Calculated properties

Formula	Case	Method	Remark	Impurity segregation energy with respect to a substitutional lattice site in bulk WSi$_2$ (negative if bound) [eV]
ruthenium substituted on an W site at the coincidence interface of tetragonal WSi$_2$(110) with Si-terminated 3C-polytype SiC(111)	substituting for W 1.3 Å from the interface plane, one solute atom per 0.71 nm², matched at 4:9 surface cells, rotated by 0.2°, SiC strained by -1.7% and -2.5%	DFT (r2SCAN)	not checked against measurements; an idealized interface, with no sites tried inside the SiC	-1.63
Al substituting for W at the (211) twin boundary in C11b WSi2	substituting on the most open W site, one solute atom per 0.85 nm²	DFT (r2SCAN)	not checked against measurements	-0.66